DFT results

LAK on r2SCAN geometries run on reduced-density amorphous InGaZnO4 (ρ = 4.75 g cm⁻³), O atom (bonded to 2 In and 1 Zn; 3.55 Å from the defect) at an O vacancy holding two H (charge 0; as two H on metals; the missing O was bonded to 2 In and 1 Zn; nearest metals In at 2.1 Å, In at 2.5 Å, Zn at 2.5 Å, Zn at 2.6 Å and Zn at 3.7 Å) (remark: such values missed their lab check; a learned potential made the glass) finished: ¹⁷O QCC (C_Q) = 5.09 MHz